Calculated properties

Calculations on a (001) slab of C49 titanium disilicide (film thickness 7.1 Å) with r2SCAN yield an average DOS within approximately ±0.2 eV of the Fermi level of 0.419 states/eV per atom. With PBE, we obtain for a (11-20) slab of La2ScAlO6 [No. 148] (film thickness 11.1 Å) (remark: doubtful: it includes the strain energy of another functional's geometry) a surface energy per unit area of 1.0 J/m2. With LDA, we obtain for SnBiSbTe4 [No. 11] an enthalpy of formation of -0.2 eV per atom. Calculations on the (11-20) surface of alpha-GeTe [R3m] (12.5 Å film) with PBEsol yield a calculated electronic band gap of 0.5 eV. Experiment gives bulk GeTe (R3m) an optical gap of 0.8 eV (crystalline, approximate absorption edge, probably Burstein-shifted above the true gap).